We ran PET-OMAD-S (machine-learned potential) on Ta3TiW4 (Pmm2, #25) (remark: without LO-TO splitting) and found that its highest phonon wavenumber at q = 0 (without LO–TO splitting) is 312 cm-1.
When Al2C3GaZr6 (C2/m, #12) (-3% (001) biaxial strain) is calculated with GGA-PBEsol, the density of states within about 0.4 eV of the Fermi energy is 0.461 states/eV per atom, the E(ε) − E(0) is 27.96 meV per atom and the average of the two in-plane principal stresses (tension taken as positive) is -8.971 GPa.